Simulation summary

| compound | space group | case | theory | V/N [A^3/atom] |
|---|---|---|---|---|
| orthorhombic Be$_2$Cd$_3$STe$_4$ | Imm2, #44 | at 8 GPa | r²SCAN | 24.2 |